Computed values

wurtzite-stannite MgCu2SiS4 by r²SCAN → static relative permittivity 8
Ga3AlPAs3 (Pmm2), +1.5% biaxial strain in the (001) plane by r²SCAN → static relative permittivity 12
Ca4P2ClBr (P2/m) by r²SCAN → static relative permittivity 13
NaLi3HfS4 (P-43m) by AM05 → static relative permittivity 7
Bi5SbWO12 (P1) by r²SCAN → static relative permittivity 41
LuSb2O4Cl (P4/mmm), +2.4% biaxial strain in the (100) plane, other dimensions held by r²SCAN (remark: doubtful: two programs disagree under PBEsol) → static relative permittivity 65
potassium orthovanadate (I-42m), +2% biaxial strain in the (001) plane by r²SCAN → static relative permittivity 7
Li2SiS3 (Cmc21) by r²SCAN → static relative permittivity 7
magnesium tin nitride (Pna21) by GGA-PBEsol (remark: doubtful) → static relative permittivity 10
PbTiF6 (Fm-3m) by r²SCAN (remark: doubtful: two programs disagree under PBEsol) → static relative permittivity 12
Hf2PbGeO8 (Cmmm) by GGA-PBEsol (remark: doubtful) → static relative permittivity 22
Zn4InGaO7 (P63/mmc), -2.4% biaxial strain in the (0001) plane by GGA-PBEsol (remark: doubtful) → static relative permittivity 11
SrCaPb2O6 (Pmc21) by r²SCAN (remark: doubtful) → static relative permittivity 29
Cs2PbZn2S4 (C2/m) by r²SCAN → static relative permittivity 17
YSeF (P-6m2) by GGA-PBEsol → static relative permittivity 17
Hf2ZrSiO8 (I-4) by GGA-PBEsol → static relative permittivity 21
K2HfF4Br2 (C2/m) by GGA-PBEsol → static relative permittivity 6
CsRbSn2O3 (R-3m), at 3 GPa by r²SCAN (remark: doubtful) → static relative permittivity 8
CsLiCdS2 (P3m1) by GGA-PBEsol → static relative permittivity 10
GaAlS3 (Cc), +0.5% uniaxial strain along [001] by r²SCAN → static relative permittivity 9
ZnIn2HfO6 (R3) by r²SCAN → static relative permittivity 16
Lu2C3N6 (R-3c), -0.8% uniaxial strain along [1-100] by r²SCAN → static relative permittivity 8
Li2CdSnBr6 (R3) by GGA-PBEsol → static relative permittivity 15
Rb3BAs2 (C2/c) by r²SCAN → static relative permittivity 8